{"compound": "Nb2S3Te", "system": "sheet", "method": "r2SCAN", "density of electronic states g(E) within roughly 0.2 eV on either side of the Fermi level [states/eV per atom]": 0.759}
{"compound": "carbon ditelluride", "space_group": "Ibam, no. 72", "system": "initial structure: C2/c", "method": "LDA", "theoretical lowest direct band-gap energy E_dir [eV]": 0.215}
{"compound": "ZnIn2GeO6", "space_group": "P-3m1", "method": "r2SCAN+D3(BJ)", "formation enthalpy [eV per atom]": -1.45}
{"compound": "Sn2Ge3STe4", "space_group": "C2/m, no. 12", "method": "PBEsol", "atomic volume [A^3/atom]": 26.3}
{"compound": "Mg2Y2Pt3", "space_group": "R-3m, no. 166", "method": "PET-OMat-S (machine-learned potential)", "remark": "without LO-TO splitting", "highest-frequency Γ mode without LO–TO splitting [cm⁻¹]": 280}
{"compound": "TaPdTe4", "space_group": "Cm", "system": "-1% biaxial strain in the (100) plane", "method": "r2SCAN+rVV10", "largest Pd–ligand distance in the first coordination shell [angstrom]": 3.143, "strain perpendicular to the (100) plane [%]": 1.329}
{"compound": "K2NiCoH6", "space_group": "P-3m1", "method": "r2SCAN+rVV10", "remark": "doubtful: it includes the strain energy of another functional's geometry", "formation enthalpy [eV per atom]": -0.24}
{"compound": "NaLi2AcP2", "space_group": "P-3m1", "system": "+1.6% uniaxial strain along [0001], other dimensions held", "method": "HSE06", "theoretical E_gap [eV]": 1.47}